r²SCAN+U gives copper metasilicate (CuSiO3) [P2/m] a bulk modulus B of 41 GPa.
r2SCAN predicts that Mg3B4 [P63/mmc] has a bulk modulus B of 112 GPa.
r²SCAN+rVV10 predicts that KNbTe2 [R3m] has a bulk modulus B of 50 GPa.
r2SCAN gives Ca4Ni3O10 [P21/c] a bulk modulus B of 125 GPa.
r²SCAN+rVV10 predicts that Na3InGa2O6 [C2/m] has a bulk modulus B of 128 GPa.
r²SCAN+U gives 2H-copper scandium oxide [P63/mmc] a bulk modulus B of 148 GPa.
r2SCAN predicts that x-dicalcium silicate [P21/c] has a bulk modulus B of 78 GPa.
r²SCAN+rVV10 gives KAlTeSe [Fmmm] a bulk modulus B of 26 GPa.
r2SCAN gives CsHf5Zr2N8 [R-3m] a bulk modulus B of 191 GPa.
r²SCAN+rVV10 predicts that LuBiS3 [Pnma] has a bulk modulus B of 67 GPa.
r2SCAN predicts that Be2Al5Si2As9 [C2] has a bulk modulus B of 78 GPa.
r²SCAN+rVV10 gives Ba3Pb2O3 [I4/mmm] a bulk modulus B of 58 GPa.